Calculated properties

crystal	case	method	remark	result
Cl at the coincidence interface of Cu(111) with Al-terminated wurtzite AlN(0001)	one solute atom per 0.72 nm², matched at 13:9 surface cells, rotated by 13.9°, AlN strained by -2.2% and -2.2%	PBEsol	the same calculation in r2SCAN missed its lab check; an idealized interface, with no sites tried inside the AlN; the conductor would break within itself first; includes a transfer of charge that parted faces wouldn't have	ΔW_sep per solute atom (Rice-Wang), solute on the AlN fracture surface, negative for embrittlement -3.56 eV
Cl substituting for Ni at the Σ11 (113)[1-10] symmetric tilt grain boundary in fluorite NiSi2	one solute atom per 0.72 nm²	RPBE	not checked against measurements	Rice-Wang ΔW_sep per solute, no solute migration to a better surface site after cleavage (< 0 embrittling) -2.90 eV
W substituting for Al at the Σ3 (111)[1-10] symmetric tilt grain boundary in RhAl with the CsCl structure	solute coverage of one atom per 0.61 nm²	RPBE	not checked against measurements; the fracture surfaces are metastable	Rice-Wang ΔW_sep per solute, no solute migration to a better surface site after cleavage (< 0 embrittling) -0.85 eV
Si-doped Σ5 (001) twist grain boundary in fcc Rh	solute coverage of one atom per 0.72 nm²	PBEsol	only its sign in r2SCAN was checked against measurements	Rice-Wang change in cleavage work per impurity atom (negative when embrittling), impurity at its minimum-energy site on either cleaved surface -0.08 eV